Calculated properties

r²SCAN run on Mg₂Ir₅AlB₂ (P4/mbm) finished: G = 125 GPa, Young's modulus = 318 GPa
r2SCAN+rVV10 run on Hf₂TiC₂ (Fddd) finished: G = 123 GPa, Young's modulus = 300 GPa
r²SCAN run on NbIrSi (Pnma) finished: G = 134 GPa, Young's modulus = 344 GPa
PBEsol run on Sc4ZrN4 (I4/m) finished: G = 127 GPa, Young's modulus = 308 GPa
r²SCAN run on InSiO₃ (P3̄1m) finished: G = 56 GPa, Young's modulus = 147 GPa
r²SCAN run on Co₁₆Ru₄₇Ga (Cm) finished: G = 154 GPa, Young's modulus = 391 GPa
r2SCAN+U run on La₁₆Ni₇TiIr₈O₄₈ (P1̄) finished: G = 53 GPa, Young's modulus = 143 GPa
r2SCAN+rVV10 run on Ca2Au2Bi (Cmmm) finished: G = 23 GPa, Young's modulus = 62 GPa
r2SCAN+rVV10 run on Ti₂PbC MAX phase finished: G = 85 GPa, Young's modulus = 211 GPa
LDA run on Bi2InTe4 (R-3m) finished: G = 16 GPa, Young's modulus = 43 GPa
r²SCAN run on Hf₂₄VGe₁₅ (Imm2) finished: G = 88 GPa, Young's modulus = 219 GPa
r²SCAN run on Ba₂InO₃I (P4/nmm) finished: G = 21 GPa, Young's modulus = 52 GPa
r²SCAN run on Ba5In4Te4S7 (Imm2) finished: G = 16 GPa, Young's modulus = 42 GPa
r2SCAN+rVV10 run on Ti₃BeP₂ (Pnma) finished: G = 118 GPa, Young's modulus = 286 GPa
r²SCAN run on SrLa3Ru (Pm-3m) finished: G = 15 GPa, Young's modulus = 41 GPa
r²SCAN run on MgZr₃O (Cmcm) finished: G = 68 GPa, Young's modulus = 168 GPa